Simulation summary

Calculations on a Si atom (bonded to 3 Si at 2.37 to 2.38 Å; 2.1 Å from the defect's centre; 7.4 Å into the Si0.75Ge0.25 from the Si0.75Ge0.25/SiO2 interface at the channel's lower face) at a Si vacancy (charge -2; 7.3 Å into the Si0.75Ge0.25 from the Si0.75Ge0.25/SiO2 interface at the channel's upper face) in a stack of HfO₂/SiO₂ on Si₀.₇₅Ge₀.₂₅(001) pseudomorphically strained to Si with hybrid DFT (HSE06) (remark: one small model of the interface; the alloy is an ordered stand-in; an unsure alignment) yield an intrinsic-atomic-orbital (IAO) charge of Si (ground state) of -0.24 e. With hybrid DFT (HSE06), we obtain for an added Si atom (bonded to 4 Si at 2.19 to 2.27 Å; 0.4 Å into the 4H-SiC from the interface at the C face (000-1) of 4H-SiC) at Si on C's site (charge +1; spin moment 1 μB; 0.4 Å into the 4H-SiC from the interface at the C face (000-1) of 4H-SiC) in a stack of SiO₂/4H-SiC structure with polar interfaces (remark: one small model of the interface) an intrinsic-atomic-orbital (IAO) charge of Si (ground state) of -0.20 e. Calculations on a Si atom (bonded to 3 Si at 2.35 to 2.37 Å and 1 Ge at 2.40 Å; 2.4 Å from the defect's centre; 7.6 Å into the Si0.75Ge0.25 from the other interface) at interstitial H (charge -1; 7.7 Å into the Si0.75Ge0.25 from the interface) in a stack of Si strained to the in-plane lattice of Si₀.₇₅Ge₀.₂₅(001) with hybrid DFT (HSE06) (remark: one small model of the interface) yield an intrinsic-atomic-orbital (IAO) charge of Si (ground state) of 0.05 e. Calculations on a Si atom (bonded to 4 Si at 2.34 to 2.35 Å; 2.6 Å from the defect's centre; 8.7 Å into the Si from the interface) at interstitial H (charge -1; 8.4 Å into the Si from the interface) in a stack of SiO2 on Si(110) with hybrid DFT (HSE06) (remark: one small model of the interface) yield an intrinsic-atomic-orbital (IAO) charge of Si (ground state) of -0.01 e. Calculations on a Si atom (bonded to 4 O at 1.62 to 1.75 Å; 2.5 Å from the defect's centre; 1.7 Å into the amorphous SiO2 from the Si/SiO2 interface at the channel's lower face) at an O vacancy (charge +2; 1.7 Å into the amorphous SiO2 from the SiO2/Hf0.5Zr0.5O2 interface nearest the channel's lower face) in a stack of film of Hf₀.₅Zr₀.₅O₂ on SiO₂-covered Si(001) with hybrid DFT (HSE06) (remark: one small model of the interface) yield an intrinsic-atomic-orbital (IAO) charge of Si (ground state) of 1.81 e. With hybrid DFT (HSE06), we obtain for a Si atom (bonded to 1 O at 1.62 Å and 3 N at 1.68 to 1.77 Å; bonded to the added O; 2.2 Å into the amorphous Si3N4 from the interface) at interstitial O (charge 0; 2.4 Å into the amorphous Si3N4 from the interface) in a stack of SiO₂/Si₃N₄ interface (remark: one small model of the interface; atoms move off their sites) an intrinsic-atomic-orbital (IAO) charge of Si (ground state) of 1.59 e. Calculations on a Si atom (bonded to 3 Si at 2.34 to 2.35 Å; 3.8 Å from the defect's centre; 3.4 Å into the Si from the interface) at a Si vacancy (charge -1; spin moment 1 μB; 3.4 Å into the Si from the interface) in a stack of coherent epitaxial Si₀.₅Ge₀.₅ film on Si(001) with hybrid DFT (HSE06) (remark: one small model of the interface; atoms move off their sites) yield an intrinsic-atomic-orbital (IAO) charge of Si (ground state) of -0.06 e. With hybrid DFT (HSE06), we obtain for a Si atom (bonded to 3 O at 1.60 to 1.65 Å and 1 Si at 2.58 Å; 1.4 Å from the defect's centre; 3.4 Å into the amorphous SiO2 from the interface) at an O vacancy (charge 0; 3.1 Å into the amorphous SiO2 from the interface) in a stack of non-crystalline Hf₀.₅Zr₀.₅O₂ layer over a non-crystalline SiO₂ underlayer (remark: one small model of the interface) an intrinsic-atomic-orbital (IAO) charge of Si (ground state) of 1.46 e. With hybrid DFT (HSE06), we obtain for a Si atom (bonded to 4 O at 1.59 to 1.85 Å; 2.7 Å from the defect's centre; 5.6 Å into the amorphous SiO2 from the interface) at an O vacancy (charge +2; 5.5 Å into the amorphous SiO2 from the interface) in a stack of SiO₂ film on the GaN(11̄00) substrate (remark: one small model of the interface) an intrinsic-atomic-orbital (IAO) charge of Si (ground state) of 1.83 e.